[r2SCAN] LaY23UMo3O48 (P1, No. 1): volume = 13.7 Å³ per atom